Calculated properties

| Crystal | Symmetry | Method | Remark | Result |
|---|---|---|---|---|
| Na3Ni2O5 | P2_1/m | r²SCAN+U | the magnetic order is undecided | maximum local moment m_max 1.01 μ_B; net magnetization 0.11 T; magnitude of the spin polarisation P at the Fermi energy 100 %; FM stabilisation energy against the most favourable competing order -4 meV per magnetic atom |
| RhSn | P63/mmc | the RPA on formation and cohesion (on PBEsol's orbitals) | from white Sn | random-phase-approximation (RPA) formation energy -0.52 eV atom⁻¹ |